Simulation summary

Q: What does DFT-r2SCAN give for ZnAuBa (space group P63/mmc, No. 194)?
A: The net spin moment is 0.0 μ_B/atom.

Task: estimate the DFT-r2SCAN result for Ta5V (space group Cmmm).
Answer: elastic shear modulus 64 GPa and Young modulus 172 GPa

Task: estimate the an optimally tuned hybrid result for bridgmanite (MgSiO3) (space group Pnma, No. 62).
Answer: calculated bandgap 9.6 eV
Measurements on MgSiO3 (enstatite, Pbca) find a band gap of 8.8 eV (300 K, normal-incidence specular reflectance).

Task: estimate the r²SCAN, with independent particles result for GaV2C (space group P63/mmc, No. 194).
Answer: optical constant k of the film at 193 nm 3.05, refractive index n of the film at 193 nm 2.00 and absorber thickness for OD = 3 at λ = 193 nm 34 nm